Simulation summary

Cs<sub>3</sub>BrI<sub>2</sub> in P4/mmm (under biaxial strain of +1.5% in the (001) plane, other dimensions fixed) was studied in DFT (LDA), where its electron effective mass m* equals 0.28 m0.
AlScO<sub>3</sub> in Cm was studied in DFT-PBE (remark: doubtful), where its electron effective mass m* equals 1.28 m0.
Within DFT (LDA), ZnLiN in P-43m is found to have an electron effective mass m* of 0.14 m0.
K2TaSbO6 in P4/mmm was studied in DFT-PBE, where its electron effective mass m* equals 0.21 m0.
LiAsO<sub>3</sub> in R-3c (under biaxial strain of +1.5% in the (0001) plane, other dimensions fixed) was studied in RPBE, where its electron effective mass m* equals 0.45 m0.
Within DFT-PBE, Sr<sub>2</sub>H<sub>3</sub>I in P-3m1 (+2% axial strain along [1-100] at fixed cross-section) (remark: doubtful) is found to have an electron effective mass m* of 0.57 m0.
Within mBJ, ZnMgO<sub>2</sub> in Cm is found to have an electron effective mass m* of 0.40 m0.
Pb<sub>2</sub>MgTeO<sub>6</sub> in Fm-3m (+0.75% biaxial strain parallel to (001)) was studied in DFT (r2SCAN), where its electron effective mass m* equals 0.49 m0.
Within DFT (r2SCAN), AlInSc<sub>2</sub>O<sub>6</sub> in R3 (+1% biaxial strain parallel to (0001)) is found to have an electron effective mass m* of 0.51 m0.
Within DFT-PBE, Cs<sub>3</sub>Cl<sub>2</sub>Br in Immm (-2.4% strain applied along the [100] axis) is found to have an electron effective mass m* of 0.41 m0.
FeTeSe in Pmn21 was studied in AM05 (remark: doubtful: the gap is so narrow that the bands may be inverted), where its electron effective mass m* equals 1.22 m0.
Na<sub>3</sub>BN<sub>2</sub> in P2<sub>1</sub>/c (+0.8% biaxial strain parallel to (100)) was studied in DFT-PBEsol, where its electron effective mass m* equals 0.45 m0.